Computed values

Y2Sc2C2N in C2/m
functional: r2SCAN
yttrium 4d occupation number per atom: 1.8
mean energy of the filled yttrium 4d states measured from the Fermi level: -2.77 eV
scandium 3d occupation number per atom: 1.7
mean energy of the filled scandium 3d states measured from the Fermi level: -2.45 eV
carbon 2p occupation number per atom: 3.4
mean energy of the filled carbon 2p states measured from the Fermi level: -2.07 eV

K3VCl7 in Cm
functional: r²SCAN+U+rVV10
dNN(V–Cl): 2.28 angstrom
dNN(K–Cl): 3.06 angstrom